Calculated properties

Mn diffusion along the Σ11 (113)[1-10] symmetric tilt grain boundary in fcc Rh was studied in PBEsol (remark: the same calculation in r2SCAN missed its lab check), where its migration energy of the substitutional manganese–rhodium vacancy complex along [1$\bar{1}$0] equals 0.88 eV, its migration energy of the substitutional manganese–rhodium vacancy complex along [33$\bar{2}$] equals 1.71 eV, its diffusion barrier of the Mn interstitial or interstitialcy along [1$\bar{1}$0] equals 2.15 eV and its diffusion barrier of the Mn interstitial or interstitialcy along [33$\bar{2}$] equals 2.15 eV.